Formula & Symmetry & System & Method & Remark & Result \\
\hline
orthorhombic perovskite PbZrO3 & Pbam & hydrogen interstitial & r²SCAN & this charge state isn't settled & Bader charge of the H atom (defect charge -3) -0.52 e \\
β-Si3N4(0001) with 6.0 NH2 and 6.0 NH per nm² & - & Co atom (in C2CoNO3; bonded to N and 2 C, and to N of the surface) of the adsorbed product of the step Co(CO)3(NO) → Co(CO)2(NO)* + CO, coverage 0.67 per nm² & PBEsol ΔSCF on r2SCAN+rVV10 geometries & its lab check passed, but had no case like this; its calibration, in a metal, may not carry over; the product may have lower forms; less sure, as electrons probably drifted into a level that the hole pulls down; less sure for a transition metal in a compound & core-level Co 2p3/2 binding energy (from the vacuum level of the adsorbate-free surface, calibrated to one measured line) 784.53 eV \\
oxygen-transfer redox reaction CuI(g) + N2O(g) → CuOI(g) + N2(g) & - & - & ωB97X-D3(BJ) & - & Hirshfeld charge on the Cu in the first reactant 0.36 e; N-O distance (reacting bond in the second reactant) 1.18 Å; N-O Mayer bond order (reacting bond in the second reactant) 1.74; Hirshfeld charge on the N at the reaction site in the second reactant 0.22 e \\
BN & F-43m & interstitial Mn & DD-RSH-CAM & a lower state may be missing; less sure for a partly filled d or f shell; this method missed its lab check & transition level above valence band (+2/+1) 1.55 eV; transition level below conduction band (+2/+1) 4.99 eV; transition level above valence band (+1/-1) 5.40 eV; transition level below conduction band (+1/-1) 1.14 eV \\